Simulation summary

compound, symmetry, experiment, method, result
Sr₂TaCu₃P₄, P3̄m1, -, r2SCAN+rVV10, ρ_calc 5.69 g/cm^3; energy relative to the most stable decomposition products 70 meV per atom; cohesive energy of the solid 4.65 eV per atom; density of states at the Fermi level 0.04 per eV per atom
lutetium orthoaluminate, R3c, "LuAlO3 (Pnma): density 8.4 g/cm³ (298 K, Ce-activated)", r2SCAN, ρ_calc 8.30 g/cm^3; cohesive energy of the solid 6.85 eV per atom
SrGeH, Cmcm, -, PBEsol, ρ_calc 4.59 g/cm^3; density of states at the Fermi level 0.26 per eV per atom
NdCdOBr3, R-3m, -, r2SCAN+rVV10, ρ_calc 5.47 g/cm^3; energy relative to the most stable decomposition products 37 meV per atom
ZnGeP2O7, P3, -, r2SCAN, ρ_calc 2.92 g/cm^3; energy relative to the most stable decomposition products 84 meV per atom; cohesive energy of the solid 4.91 eV per atom
Pb₃Bi₂O₃, P2₁/m, -, rev-vdW-DF2, ρ_calc 8.89 g/cm^3; energy relative to the most stable decomposition products 75 meV per atom
Ta₂MoBC₂, Cmcm, -, PBEsol, ρ_calc 12.72 g/cm^3; density of states at the Fermi level 0.30 per eV per atom
Hf₅Al₄, P6₃/mcm, -, r2SCAN, ρ_calc 9.66 g/cm^3; energy relative to the most stable decomposition products 83 meV per atom; cohesive energy of the solid 5.50 eV per atom; density of states at the Fermi level 0.70 per eV per atom
Li₅Hg₂Bi, P4/mmm, -, r2SCAN+rVV10, ρ_calc 7.29 g/cm^3; energy relative to the most stable decomposition products 68 meV per atom; cohesive energy of the solid 1.95 eV per atom; density of states at the Fermi level 0.25 per eV per atom
Ba3SrSn3Si, Imm2, -, PBEsol, ρ_calc 5.24 g/cm^3; density of states at the Fermi level 0.33 per eV per atom
AlWO₄, C2/m, density 7.69 g/cm³ (single crystal), r2SCAN+D4, ρ_calc 7.73 g/cm^3; energy relative to the most stable decomposition products -19 meV per atom
Zr₂TiTc₂, I4/mmm, -, LDA, ρ_calc 8.59 g/cm^3; density of states at the Fermi level 0.98 per eV per atom
monoclinic potassium hexabromostannate(IV), -, K2SnBr6 (phase not stated): density 3.783 g/cm³, r2SCAN+rVV10, ρ_calc 3.90 g/cm^3; energy relative to the most stable decomposition products -70 meV per atom; cohesive energy of the solid 2.94 eV per atom
RbNaZrSe3, C2/c, -, r2SCAN+rVV10, ρ_calc 4.01 g/cm^3; energy relative to the most stable decomposition products 34 meV per atom; cohesive energy of the solid 4.21 eV per atom
HfNF, R-3m, -, r2SCAN+rVV10, ρ_calc 10.26 g/cm^3; energy relative to the most stable decomposition products 38 meV per atom; cohesive energy of the solid 6.98 eV per atom
SiPCl, Pca21, -, r2SCAN+D4, ρ_calc 2.27 g/cm^3; energy relative to the most stable decomposition products 38 meV per atom
Na3NiGe3, Cmcm, -, LDA, ρ_calc 3.90 g/cm^3; density of states at the Fermi level 0.25 per eV per atom
Si2TeSe3, C2, -, r2SCAN, ρ_calc 4.06 g/cm^3; energy relative to the most stable decomposition products 24 meV per atom; cohesive energy of the solid 3.59 eV per atom
NaVO₂(OH)₂, Pc, -, r2SCAN, ρ_calc 2.88 g/cm^3; energy relative to the most stable decomposition products 80 meV per atom; cohesive energy of the solid 4.60 eV per atom
CaO2, Cmce, CaO2 (I4/mmm): density 3.23 g/cm³, r2SCAN, ρ_calc 3.18 g/cm^3; energy relative to the most stable decomposition products 32 meV per atom; cohesive energy of the solid 4.72 eV per atom
Rb₄Ga₄SiBr₁₂, P1, -, r2SCAN+rVV10, ρ_calc 3.65 g/cm^3; cohesive energy of the solid 3.09 eV per atom
TaZnAl, Imma, -, PBE, ρ_calc 9.92 g/cm^3; energy relative to the most stable decomposition products -52 meV per atom; cohesive energy of the solid 4.47 eV per atom; density of states at the Fermi level 0.11 per eV per atom
Nb₂NSe₂, R3̄m, -, r2SCAN+rVV10, ρ_calc 6.84 g/cm^3; cohesive energy of the solid 5.83 eV per atom; density of states at the Fermi level 0.427 per eV per atom
CsHf₂Se₃F₃, P3̄, -, r2SCAN+rVV10, ρ_calc 6.13 g/cm^3; energy relative to the most stable decomposition products 58 meV per atom; cohesive energy of the solid 5.37 eV per atom
Ba₆AuInN₂, P2₁/m, -, r2SCAN, ρ_calc 5.60 g/cm^3; energy relative to the most stable decomposition products 16 meV per atom; cohesive energy of the solid 3.38 eV per atom; density of states at the Fermi level 0.57 per eV per atom
LaRh₂Sn₂, P4/nmm, -, PBEsol, ρ_calc 9.07 g/cm^3; density of states at the Fermi level 0.67 per eV per atom
LiAlBr4, I-4, -, r2SCAN, ρ_calc 3.05 g/cm^3; energy relative to the most stable decomposition products -46 meV per atom; cohesive energy of the solid 3.21 eV per atom
LiNbWO6, P3, -, r2SCAN, ρ_calc 6.44 g/cm^3; energy relative to the most stable decomposition products 35 meV per atom; cohesive energy of the solid 6.22 eV per atom
niobium oxydibromide, Cm, -, rev-vdW-DF2, ρ_calc 4.90 g/cm^3
Sc₂Sn₇, I4̄m2, -, r2SCAN, ρ_calc 6.76 g/cm^3; cohesive energy of the solid 3.70 eV per atom; density of states at the Fermi level 0.449 per eV per atom
CaRu₂P₂, I4/mmm, -, r2SCAN, ρ_calc 6.25 g/cm^3; energy relative to the most stable decomposition products -160 meV per atom; cohesive energy of the solid 5.32 eV per atom; density of states at the Fermi level 0.25 per eV per atom
LaBi(BO₃)₂, P1, -, r2SCAN, ρ_calc 5.93 g/cm^3; energy relative to the most stable decomposition products 36 meV per atom; cohesive energy of the solid 6.19 eV per atom